PBEsol predicts that a (110)-oriented tetragonal Sc-Ta-Fe compound ScTa4Fe5 surface [No. 123] (8.6 Å thick film) has a density of states within about 0.2 eV of the Fermi energy of 0.727 states/eV per atom, a spin polarization P close to the Fermi level of 11.97 % and a largest on-site spin moment of 0.513 μ_B.
PBEsol predicts that a (001)-oriented monoclinic Co-Pt-Cu compound Co2Pt2Cu3 surface [No. 12] (11.9 Å thick film) has a density of states within about 0.2 eV of the Fermi energy of 0.993 states/eV per atom, a spin polarization P close to the Fermi level of -60.42 % and a largest on-site spin moment of 1.859 μ_B.
r2SCAN+SOC gives the (11-20) surface of BaRhAg2In4 [R-3m] (11.5 Å film) (remark: doubtful) a density of states within about 0.2 eV of the Fermi energy of 0.391 states/eV per atom.
r2SCAN predicts that a (10-10)-oriented hexagonal zirconium iron silicide Zr2Fe3Si surface [No. 194] (12.8 Å thick film) has a density of states within about 0.2 eV of the Fermi energy of 0.562 states/eV per atom, a spin polarization P close to the Fermi level of -6.88 % and a largest on-site spin moment of 2.962 μ_B.